Sr23Hf4SnO32 (Cmmm) by G0W0 with spin-orbit coupling -> calculated band gap 4.21 eV
VCl3·6H2O (R-3c, No. 167) by HSE06 hybrid DFT -> calculated band gap 3.69 eV
Ba15PbZr4Ti12O48 (Cm, No. 8), spin polarization neglected by HSE06 hybrid DFT -> calculated band gap 4.14 eV
thiospinel CoRh2S4 by HSE06 hybrid DFT -> calculated band gap 1.43 eV
Pd3CuAl (Cmcm, No. 63) by r2SCAN meta-GGA -> calculated band gap 0.00 eV
Ruddlesden-Popper barium orthostannate (I4/mmm, No. 139) by HSE06 hybrid DFT -> calculated band gap 4.36 eV
Sc3SnB (Pm-3m, No. 221) by GGA-PBEsol -> calculated band gap 0.00 eV
Cu2VO3(PO4) (P-1) by r2SCAN+U+rVV10 -> calculated band gap 2.14 eV
Y11TcF36 (P1, No. 1) by HSE06 hybrid DFT -> calculated band gap 3.73 eV
Sr3(AsO4)2 (strontium arsenate) (R-3m, No. 166) by HSE06 with spin-orbit coupling -> calculated band gap 6.14 eV
Ba2CoO4 (Pnma, No. 62) by HSE06 hybrid DFT -> calculated band gap 3.20 eV
KTaWO6 (Ima2, No. 46) by HSE06 hybrid DFT -> calculated band gap 4.76 eV